{"formula": "BiRbK2F6", "sg": "R3", "case": "ε_biax = +3% in the (11-20) plane", "xc": "r2SCAN+D3(BJ)-ATM", "average high-frequency dielectric constant": 2.084, "static refractive index n(0) averaged over directions": 1.444}
{"formula": "MgZnTe2", "sg": "Pmn21", "xc": "r²SCAN", "average high-frequency dielectric constant": 6.209, "static refractive index n(0) averaged over directions": 2.492}
{"formula": "Y2TeSeF2", "sg": "C2/m", "case": "+1% biaxial strain in the (010) plane", "xc": "r²SCAN", "remark": "doubtful", "average high-frequency dielectric constant": 5.771, "static refractive index n(0) averaged over directions": 2.402}
{"formula": "Cs2LaBiS4", "sg": "P2/m", "xc": "r2SCAN+D4", "average high-frequency dielectric constant": 5.493, "static refractive index n(0) averaged over directions": 2.344}
{"formula": "Cs3RbCu2P2", "sg": "Pm", "case": "-1.2% biaxial strain in the (100) plane", "xc": "PBEsol", "remark": "doubtful", "average high-frequency dielectric constant": 7.262, "static refractive index n(0) averaged over directions": 2.695}
{"formula": "CaBrF", "sg": "F-43m", "xc": "r²SCAN", "average high-frequency dielectric constant": 2.781, "static refractive index n(0) averaged over directions": 1.668, "double refraction (n_e − n_o)": 0.000}
{"formula": "Pb3CdSnTe5", "sg": "R3m", "xc": "r²SCAN", "remark": "doubtful", "average high-frequency dielectric constant": 24.64, "static refractive index n(0) averaged over directions": 4.964}
{"formula": "HfSnO4", "sg": "Pnc2", "xc": "r2SCAN+D3(BJ)-ATM", "average high-frequency dielectric constant": 4.261, "static refractive index n(0) averaged over directions": 2.064}
{"formula": "β-TiAl2O5", "sg": "Cmcm", "xc": "LDA", "average high-frequency dielectric constant": 4.196, "static refractive index n(0) averaged over directions": 2.048, "experiment": "refractive index = 2.025 (at 589 nm, least principal value)"}
{"formula": "LiAuK2S2", "sg": "C2/m", "xc": "PBEsol", "average high-frequency dielectric constant": 3.740, "static refractive index n(0) averaged over directions": 1.934}
{"formula": "MoN2", "sg": "P-6m2", "xc": "PBEsol", "average high-frequency dielectric constant": 15.15, "static refractive index n(0) averaged over directions": 3.893}
{"formula": "WRb2CsO3F3", "sg": "R3", "xc": "PBEsol", "average high-frequency dielectric constant": 2.628, "static refractive index n(0) averaged over directions": 1.621, "double refraction (n_e − n_o)": -0.053}